First-principles data

MnSb2 (I4/mcm, No. 140)
functional: r2SCAN+SOC
magnetization M: 1.15 μB/atom

MnTiF6 (Fm-3m, No. 225), -1% uniaxial deformation along [111]
functional: HSE06
magnetization M: 0.62 μB/atom

TiCo2Al2 (I4/mmm, No. 139)
functional: LDA
magnetization M: 0.49 μB/atom

CoAg5 (P4/mmm)
functional: r2SCAN
magnetization M: 0.33 μB/atom

AgFeSe2 (I-42d, No. 122), constrained to the AgFeS2 lattice
functional: AM05
magnetization M: 0.00 μB/atom

VPt2S5Se (P3m1, No. 156)
functional: rVV10
magnetization M: 0.12 μB/atom

MnCN2 (P-6m2)
functional: HSE06
magnetization M: 0.00 μB/atom

hexagonal Mn3Ge (P6_3/mmc, No. 194), -2.25% uniaxial deformation along [0001]
functional: HISS
magnetization M: 3.26 μB/atom
measured: unstrained Mn3Ge (D0_22, I4/mmm): saturation moment per atom 0.23 μB (298 K, composition Mn3.4Ge)